Calculated properties

r²SCAN+rVV10 shifted to the HSE06 gap predicts that La3MnGaSe7 (P63) has an absorption threshold for vertical transitions at α = 1 μm⁻¹ of 2.84 eV, a theoretical absorption onset relative to the band gap of 0.20 eV, an absorption threshold for vertical transitions at α = 10 μm⁻¹ of 3.18 eV, a coefficient of direct absorption for 589 nm light of 0.00 per μm and an ideal PCE at 0.5 μm absorber thickness (direct transitions only) of 6.0 %.